Computed values

LAK run on KSbS2(001) surface (No. 15), t_film = 14.6 Å finished: ionization potential = 4.87 eV
HSE06@PBE run on K2WO4 (No. 2), Nb substituting for W, substituted fraction x = 1/4 finished: calculated widest gap near the Fermi level = 4.214 eV, calculated gap between filled and empty levels = 1.598 eV, net spin moment of the cell = 0.999 μB, largest spin moment on one atom = 0.374 μB
r2SCAN meta-GGA run on Bi2Sb2S3Te3 (No. 8) finished: mean electron mass = 0.15 electron masses
DFT (PBE) run on SiGe (No. 1), neutral missing Si atom (site 3 of 6), silicon-rich, 24 atoms/cell (remark: doubtful: the cell, or its vacuum, may be too small for this result) finished: defect formation energy = 2.58 eV
revPBE run on β-WP2(010) surface, t_film = 11.1 Å (remark: doubtful: it includes the strain energy of another functional's geometry) finished: surface energy = 1.23 J/m²
SevenNet-0 (machine-learned potential) run on kesterite-type Cu2ZnSnS4, Cr substituting for Sn, substituted fraction x = 1/4 finished: substitution energy = -0.20 eV
DFT-LDA run on NbMoCr2Al2C2 (P3m1) finished: lattice constant a = 2.928 Å, lattice constant c = 12.99 Å
PET-OMat-S (machine-learned potential) run on BiTa2Ge2Sb (No. 99) finished: volume = 20.1 Å³ per atom
DFT-LDA run on HfZrS2Te2 (No. 6), 2D form, 1 ML (remark: doubtful) finished: work function = 4.95 eV
r2SCAN meta-GGA run on Ni3IrGe2Si2 (No. 107) finished: volume = 12.8 Å³ per atom
optB88-vdW run on WMoSe3Te (P3m1), Bi substituting for W, 1 in 4 (remark: doubtful: it includes the strain energy of another functional's geometry) finished: substitution energy = 3.70 eV
DFT (PBEsol) run on TiAuAg2(110) surface (No. 123), t_film = 9.5 Å finished: net moment = 0.30 μB per atom
r2SCAN meta-GGA run on Ge-I finished: bulk modulus = 73 GPa [experiment: bulk modulus 77.2 GPa (isothermal)]
DFT (PBEsol) run on Fe6Co5Ni (No. 65) finished: net moment = 2.14 μB per atom
DFT-LDA run on VSnSe4, 2D form (remark: doubtful: the average over energy may be far from the value at the Fermi level itself, and can even change the other way) finished: density of states within about 0.4 eV of the Fermi level = 0.501 states/eV per atom
AM05 run on Si3Ge3N8 (No. 6), Se substituting for N (site 2 of 8), Se doping level: 6.25% finished: calculated widest gap near the Fermi level = 1.503 eV, calculated gap between filled and empty levels = 0.000 eV
DFT (PBEsol) run on Fe2CoAl (P4/mmm), (110) surface, 5.7 Å film finished: density of states within about 0.2 eV of the Fermi level = 1.086 states/eV per atom, spin polarisation near the Fermi level = -59.99 %, largest spin moment on one atom = 2.468 μB
PET-OMAD-S (machine-learned potential) run on HgZnSe2 (No. 156) (remark: without LO-TO splitting) finished: top optical phonon = 207 cm⁻¹
HSE03 run on AlBN2, thin film exposing the (11-20) face, film thickness ~7 Å, {110}-oriented with respect to the parent cubic axes, Sb in place of the outermost Al finished: calculated band gap = 2.98 eV
DFT (PBEsol) run on In5N2P3 (No. 8), Pb substituting for In (site 4 of 5), substituted fraction x = 1/15 finished: substitution energy = 1.15 eV
DFT (PBEsol) run on CrTaO4(010) surface (No. 65), t_film = 13.1 Å finished: surface energy = 0.68 J/m²
MACE-MPA-0+D3(BJ) (machine-learned potential) run on GaAlO3 (No. 148) finished: volume = 9.2 Å³ per atom
DFT (PBE) run on NaLiGe4N6 (Cm) finished: volume = 12.1 Å³ per atom
DFT-LDA run on Bi2Sb2Se3Te3 (No. 8), 2D form, 1 ML finished: calculated band gap = 0.75 eV